Calculated properties

When water-induced Ti–N bond breaking at an oxidized titanium nitride surface under aqueous conditions (cluster model: TiF3-NH2) (3 further explicit waters, in pure water, hydrolysis) is calculated with ωB97M-V/SMD//B3LYP-D4 (remark: this method missed its lab check; the change with temperature is unreliable; the metal has fewer neighbors than in many solids, so may react far more easily than its film; the metal may hold too few waters; ωB97M-V's barriers on metals are below measured ones), the Gibbs energy barrier at 80 °C (largest rise from the reactants or any minimum reached first) is 51.2 kJ/mol, the log10 of the Eyring rate per bond in s⁻¹ (80 °C, in pure water) is 5.3, the Gibbs energy barrier at 160 °C (largest rise from the reactants or any minimum reached first) is 52.7 kJ/mol and the log10 of the Eyring rate per bond in s⁻¹ (160 °C, in pure water) is 6.6. We ran ωB97M-V/SMD//B3LYP-D4 on the aqueous cleavage of the Si-Si bond of SiH(OH)-SiH2 in the ring SiH(OH)(SiH2)5 (a cluster model of amorphous silicon) by water (3 further explicit waters, in pure water, direct path with no adduct) (remark: this method missed its lab check; the change with temperature is unreliable) and found that its Gibbs energy barrier at 80 °C (largest rise from the reactants or any minimum reached first) is 98.4 kJ/mol, its log10 of the Eyring rate per bond in s⁻¹ (80 °C, in pure water) is -1.7, its Gibbs energy barrier at 160 °C (largest rise from the reactants or any minimum reached first) is 113.0 kJ/mol and its log10 of the Eyring rate per bond in s⁻¹ (160 °C, in pure water) is -0.7. When Ta–O bond cleavage in TaO(OH)2-OTaO(OH)2 (a cluster model of Ta2O5) by H3PO4 in aqueous solution (3 further explicit waters, etchant at 1 mol/L, a path on which the metal first binds the new group) is calculated with ωB97M-V/SMD//B3LYP-D4 (remark: this method missed its lab check; the change with temperature is unreliable; the metal has fewer neighbors than in many solids, so may react far more easily than its film; the metal may hold too few waters; ωB97M-V's barriers on metals are below measured ones; forms with a further bridge, which can be much lower, were left out), the Gibbs energy barrier at 80 °C (largest rise from the reactants or any minimum reached first) is 61.9 kJ/mol, the log10 of the Eyring rate per bond in s⁻¹ (80 °C, 1 mol/L of etchant) is 3.7, the Gibbs energy barrier at 160 °C (largest rise from the reactants or any minimum reached first) is 64.3 kJ/mol and the log10 of the Eyring rate per bond in s⁻¹ (160 °C, 1 mol/L of etchant) is 5.2. We ran ωB97M-V/SMD//B3LYP-D4 on Y–O bond cleavage in Y(OH)F(H2O)-OY(OH)2(H2O) (a cluster model of Y2O3) by HF in aqueous solution (3 further explicit waters, etchant at 1 mol/L, a path on which the metal first binds the new group) (remark: this method missed its lab check; the change with temperature is unreliable; the metal has fewer neighbors than in many solids, so may react far more easily than its film; the metal may hold too few waters; ωB97M-V's barriers on metals are below measured ones; forms with a further bridge, which can be much lower, were left out) and found that its Gibbs energy barrier at 80 °C (largest rise from the reactants or any minimum reached first) is 36.8 kJ/mol and its log10 of the Eyring rate per bond in s⁻¹ (80 °C, 1 mol/L of etchant) is 7.4. We ran ωB97M-V/SMD//B3LYP-D4 on silicon–hydrogen bond scission in SiH(OH)2-H on reaction with HF2⁻ under aqueous conditions (3 further explicit waters, etchant at 1 mol/L, associative path) (remark: this method missed its lab check; the change with temperature is unreliable) and found that its Gibbs energy barrier at 80 °C (largest rise from the reactants or any minimum reached first) is 63.1 kJ/mol and its log10 of the Eyring rate per bond in s⁻¹ (80 °C, 1 mol/L of etchant) is 3.5. We ran ωB97M-V/SMD//B3LYP-D4 on F⁻-induced Si–N bond scission in SiF3-NHSiH3 (a cluster representing silicon nitride) in water (4 further explicit waters, etchant at 1 mol/L, associative path) (remark: this method missed its lab check; the change with temperature is unreliable; ωB97M-V's Si-N barriers are far below those from measured etch rates) and found that its Gibbs energy barrier at 80 °C (largest rise from the reactants or any minimum reached first) is 47.8 kJ/mol and its log10 of the Eyring rate per bond in s⁻¹ (80 °C, 1 mol/L of etchant) is 5.8. When HF attack with H3O⁺ on the Ge-Ge bond of GeH(OH)2-GeH3 in aqueous solution (germanium cluster model) (3 further explicit waters, etchant at 1 mol/L, its parts already together, associative path) is calculated with ωB97M-V/SMD//B3LYP-D4 (remark: this method missed its lab check; the change with temperature is unreliable; ωB97M-V's barriers for Ge and SiGe are far above those from measured etch rates), the Gibbs energy barrier at 80 °C (largest rise from the reactants or any minimum reached first, even off the path) is 165.4 kJ/mol and the log10 of the Eyring rate per bond in s⁻¹ (80 °C, 1 mol/L of preassociated etchant) is -11.6. When the Si-O bond-breaking step in the wet etch of SiF3-OSn(OH)3 (cluster model of Sn silicate) by aqueous F⁻ (3 further explicit waters, etchant at 1 mol/L, associative path) is calculated with ωB97M-V/SMD//B3LYP-D4 (remark: this method missed its lab check; the change with temperature is unreliable; the metal has fewer neighbors than in many solids, so may react far more easily than its film; the metal may hold too few waters; forms with a further bridge, which can be much lower, were left out), the Gibbs energy barrier at 80 °C (largest rise from the reactants or any minimum reached first) is 30.4 kJ/mol and the log10 of the Eyring rate per bond in s⁻¹ (80 °C, 1 mol/L of etchant) is 8.4. We ran ωB97M-V/SMD//B3LYP-D4 on the aqueous oxidation of the Si-As bond of SiF3-AsH2 (a cluster model of arsenic-doped silicon) by peracetic acid (3 further explicit waters, etchant at 1 mol/L, multistep oxidation) (remark: this method missed its lab check; the change with temperature is unreliable) and found that its Gibbs energy barrier at 80 °C (largest rise from the reactants or any minimum reached first) is 79.2 kJ/mol and its log10 of the Eyring rate per bond in s⁻¹ (80 °C, 1 mol/L of etchant) is 1.2. We ran ωB97M-V/SMD//B3LYP-D4 on the reaction of neutral HF with Si(OH)3-CH2F in water that breaks the Si-C bond (cluster model of an as-made or post-plasma low-k film) (3 further explicit waters, etchant at 1 mol/L, associative path) (remark: this method missed its lab check; the change with temperature is unreliable) and found that its Gibbs energy barrier at 80 °C (largest rise from the reactants or any minimum reached first) is 158.5 kJ/mol and its log10 of the Eyring rate per bond in s⁻¹ (80 °C, 1 mol/L of etchant) is -10.6. We ran ωB97M-V/SMD//B3LYP-D4 on acid hydrolysis by H3O⁺ of the Si–H bond of the silicon model cluster SiH2(SiH3)–H in water (3 further explicit waters, etchant at 1 mol/L, direct path with no adduct) (remark: this method missed its lab check; the change with temperature is unreliable; probably too high, as the hydronium must stay beside the bond) and found that its Gibbs energy barrier at 80 °C (largest rise from the reactants or any minimum reached first) is 143.9 kJ/mol, its log10 of the Eyring rate per bond in s⁻¹ (80 °C, 1 mol/L of etchant) is -8.4, its Gibbs energy barrier at 160 °C (largest rise from the reactants or any minimum reached first) is 158.1 kJ/mol and its log10 of the Eyring rate per bond in s⁻¹ (160 °C, 1 mol/L of etchant) is -6.1. We ran ωB97M-V/SMD//B3LYP-D4 on NH4⁺-assisted Si–N cleavage by aqueous HF2⁻ in the Si(CH3)3-NHSiH3 model of SiCN (3 further explicit waters, etchant at 1 mol/L, its parts already together, direct path with no adduct) (remark: this method missed its lab check; the change with temperature is unreliable; ωB97M-V's Si-N barriers are far below those from measured etch rates) and found that its Gibbs energy barrier at 80 °C (largest rise from the reactants or any minimum reached first) is 72.0 kJ/mol and its log10 of the Eyring rate per bond in s⁻¹ (80 °C, 1 mol/L of preassociated etchant) is 2.2. When HF2⁻-mediated Si–N bond scission in the SiCN model cluster SiF3-N(CH3)SiH3 in water (3 further explicit waters, etchant at 1 mol/L, associative path) is calculated with ωB97M-V/SMD//B3LYP-D4 (remark: this method missed its lab check; the change with temperature is unreliable; ωB97M-V's Si-N barriers are far below those from measured etch rates), the Gibbs energy barrier at 80 °C (largest rise from the reactants or any minimum reached first) is 37.8 kJ/mol and the log10 of the Eyring rate per bond in s⁻¹ (80 °C, 1 mol/L of etchant) is 7.3. We ran ωB97M-V/SMD//B3LYP-D4 on the cleavage of the Si–Br bond in Si(SiH3)3–Br (a cluster model of halogen-etched silicon) by HF in aqueous solution (6 further explicit waters, etchant at 1 mol/L, associative path) (remark: this method missed its lab check; the change with temperature is unreliable; rough, as its top isn't a saddle) and found that its Gibbs energy barrier at 80 °C (largest rise from the reactants or any minimum reached first) is 44.0 kJ/mol and its log10 of the Eyring rate per bond in s⁻¹ (80 °C, 1 mol/L of etchant) is 6.4. When N(CH3)4⁺-assisted Ge–Si cleavage by aqueous OH⁻ in the Ge(SiH3)3-SiH3 model of SiGe (3 further explicit waters, etchant at 1 mol/L, its parts already together, direct path with no adduct) is calculated with ωB97M-V/SMD//B3LYP-D4 (remark: this method missed its lab check; the change with temperature is unreliable; ωB97M-V's barriers for Ge and SiGe are far above those from measured etch rates), the Gibbs energy barrier at 80 °C (largest rise from the reactants or any minimum reached first) is 137.8 kJ/mol and the log10 of the Eyring rate per bond in s⁻¹ (80 °C, 1 mol/L of preassociated etchant) is -7.5. When the aqueous cleavage of the Ge-Ge bond of Ge(OH)2F-GeH3 (a cluster model of germanium) by OH⁻ (3 further explicit waters, etchant at 1 mol/L, associative path) is calculated with ωB97M-V/SMD//B3LYP-D4 (remark: this method missed its lab check; the change with temperature is unreliable; ωB97M-V's barriers for Ge and SiGe are far above those from measured etch rates), the Gibbs energy barrier at 80 °C (largest rise from the reactants or any minimum reached first) is 90.0 kJ/mol and the log10 of the Eyring rate per bond in s⁻¹ (80 °C, 1 mol/L of etchant) is -0.5. When NH4⁺-assisted Si–N cleavage by aqueous HF2⁻ in the Si(CH3)2(NH2)-NHSiH3 model of SiCN (3 further explicit waters, etchant at 1 mol/L, its parts already together, associative path) is calculated with ωB97M-V/SMD//B3LYP-D4 (remark: this method missed its lab check; the change with temperature is unreliable; probably overstates the barrier, as another protonated group would leave first; ωB97M-V's Si-N barriers are far below those from measured etch rates), the Gibbs energy barrier at 80 °C (largest rise from the reactants or any minimum reached first) is 38.6 kJ/mol and the log10 of the Eyring rate per bond in s⁻¹ (80 °C, 1 mol/L of preassociated etchant) is 7.2. When the aqueous-phase reaction of H2O with SiH(SiH3)2-SiH3 (Si cluster model) that breaks the Si-Si bond (no further explicit waters, etchant at 1 mol/L, direct path with no adduct) is calculated with ωB97M-V/SMD//B3LYP-D4 (remark: this method missed its lab check; the change with temperature is unreliable), the Gibbs energy barrier at 80 °C (largest rise from the reactants or any minimum reached first) is 185.4 kJ/mol, the log10 of the Eyring rate per bond in s⁻¹ (80 °C, in pure water) is -14.6, the Gibbs energy barrier at 160 °C (largest rise from the reactants or any minimum reached first) is 192.6 kJ/mol and the log10 of the Eyring rate per bond in s⁻¹ (160 °C, in pure water) is -10.3. When Si–N bond cleavage by HF together with H3O⁺ in the silicon nitride cluster model Si(NH2)3-NHSi(OH)3 in aqueous solution (3 further explicit waters, etchant at 1 mol/L, its parts already together, associative path) is calculated with ωB97M-V/SMD//B3LYP-D4 (remark: this method missed its lab check; the change with temperature is unreliable; probably overstates the barrier, as another protonated group would leave first; ωB97M-V's Si-N barriers are far below those from measured etch rates), the Gibbs energy barrier at 80 °C (largest rise from the reactants or any minimum reached first) is 57.9 kJ/mol and the log10 of the Eyring rate per bond in s⁻¹ (80 °C, 1 mol/L of preassociated etchant) is 4.3. When the aqueous cleavage of the Si-P bond of SiF3-PH2 (a cluster model of phosphorus-doped silicon) by HF2⁻ (3 further explicit waters, etchant at 1 mol/L, associative path) is calculated with ωB97M-V/SMD//B3LYP-D4 (remark: this method missed its lab check; the change with temperature is unreliable; rough, as its top isn't a saddle), the Gibbs energy barrier at 80 °C (largest rise from the reactants or any minimum reached first) is 42.1 kJ/mol and the log10 of the Eyring rate per bond in s⁻¹ (80 °C, 1 mol/L of etchant) is 6.6. When the reaction in which aqueous acid, as H3O⁺, hydrolyzes the Hf–N bond of a HfF3-NHHf(OH)3 cluster mimicking an oxidized hafnium nitride surface (3 further explicit waters, etchant at 1 mol/L, hydrolysis) is calculated with ωB97M-V/SMD//B3LYP-D4 (remark: this method missed its lab check; the change with temperature is unreliable; the metal has fewer neighbors than in many solids, so may react far more easily than its film; the metal may hold too few waters; ωB97M-V's barriers on metals are below measured ones; forms with a further bridge, which can be much lower, were left out), the Gibbs energy barrier at 80 °C (largest rise from the reactants or any minimum reached first) is 74.3 kJ/mol, the log10 of the Eyring rate per bond in s⁻¹ (80 °C, 1 mol/L of etchant) is 1.9, the Gibbs energy barrier at 160 °C (largest rise from the reactants or any minimum reached first) is 74.4 kJ/mol and the log10 of the Eyring rate per bond in s⁻¹ (160 °C, 1 mol/L of etchant) is 4.0. We ran ωB97M-V/SMD//B3LYP-D4 on the aqueous cleavage of the Si-H bond of Si-H at a corner of a ten-atom cage cut from silicon and capped with H, as on a (111) face (a cluster model of silicon) by OH⁻ with N(CH3)4⁺ (3 further explicit waters, etchant at 1 mol/L, its parts already together, associative path) (remark: this method missed its lab check; the change with temperature is unreliable) and found that its Gibbs energy barrier at 80 °C (largest rise from the reactants or any minimum reached first) is 81.2 kJ/mol and its log10 of the Eyring rate per bond in s⁻¹ (80 °C, 1 mol/L of preassociated etchant) is 0.9. When the aqueous cleavage of the Ge-H bond of GeH(SiH3)2-H (a cluster model of SiGe) by NH2O⁻ (3 further explicit waters, etchant at 1 mol/L, direct path with no adduct) is calculated with ωB97M-V/SMD//B3LYP-D4 (remark: this method missed its lab check; the change with temperature is unreliable; ωB97M-V's barriers for Ge and SiGe are far above those from measured etch rates), the Gibbs energy barrier at 80 °C (largest rise from the reactants or any minimum reached first) is 131.6 kJ/mol and the log10 of the Eyring rate per bond in s⁻¹ (80 °C, 1 mol/L of etchant) is -6.6. We ran ωB97M-V/SMD//B3LYP-D4 on the reaction of water with Si(SiH3)3-Cl (a cluster model for silicon previously etched with a halogen) that breaks the Si-Cl bond in aqueous solution (no further explicit waters, etchant at 1 mol/L, direct path with no adduct) (remark: this method missed its lab check; the change with temperature is unreliable) and found that its Gibbs energy barrier at 80 °C (largest rise from the reactants or any minimum reached first) is 109.7 kJ/mol, its log10 of the Eyring rate per bond in s⁻¹ (80 °C, in pure water) is -3.4, its Gibbs energy barrier at 160 °C (largest rise from the reactants or any minimum reached first) is 117.1 kJ/mol and its log10 of the Eyring rate per bond in s⁻¹ (160 °C, in pure water) is -1.2.